Simulation summary

formula, space group, theory, total magnetic moment per atom [μB per atom]
rhombohedral Ba3Ru2IrO9, "R-3m, rhombohedral", r2SCAN meta-GGA, 0.00
monoclinic Ca3GdTi4O12, "Pm, monoclinic", r2SCAN+U, 0.30
orthorhombic LiMnNp2O8, "Cmmm, orthorhombic", r2SCAN+U, 0.00
hematophanite (Pb4Fe3O8Cl), -, r2SCAN+U, 0.00
tetragonal Sr4MgV3O12, "I4/mmm, tetragonal", r2SCAN+U, 0.00
C24H40CoN2Si2, P-1, r2SCAN+rVV10, 0.01
triclinic FrNi(SeO4)2, "P-1, triclinic", r2SCAN+U, 0.00
trigonal Cr2S3, "P-31c, trigonal", r2SCAN meta-GGA, 0.30
orthorhombic Am2Ti2O7, "Cmc2_1, orthorhombic", r2SCAN meta-GGA, 1.09
hexagonal LaFeNi3Cu, "P-6m2, hexagonal", r2SCAN meta-GGA, 0.62
rhombohedral Ta4MoOSe9, "R3m, rhombohedral", r2SCAN+rVV10, 0.09
Rb6MnP4, P63mc, r2SCAN+rVV10, 0.09
Y8IrGa2, C2/m, r2SCAN meta-GGA, 0.00
monoclinic Mn2Hf3S8, "C2/m, monoclinic", r2SCAN meta-GGA, 0.00
orthorhombic YbPdO3, "Cmcm, orthorhombic", r2SCAN meta-GGA, 0.00
cubic Cs2LiFeBr6, "Fm-3m, cubic", r2SCAN+U+rVV10, 0.00
monoclinic Rb3PuBr7, "Cm, monoclinic", r2SCAN+rVV10, 0.00
rhombohedral Rb3Pa3TiS8, "R-3m, rhombohedral", r2SCAN+rVV10, 0.00
triclinic La5MgRe3O16, "P-1, triclinic", r2SCAN meta-GGA, 0.00
Ti2FeIn, P4/mmm, r2SCAN meta-GGA, 0.00
tetragonal CoNiPt4, "P4/mmm, tetragonal", r2SCAN meta-GGA, 0.76
tetragonal CrFe2Ni, "I4/mmm, tetragonal", r2SCAN meta-GGA, 0.64
monoclinic Mg2Mn3VS8, "C2/m, monoclinic", r2SCAN meta-GGA, 0.43
hexagonal Co6NiRh, "P-6m2, hexagonal", r2SCAN meta-GGA, 1.54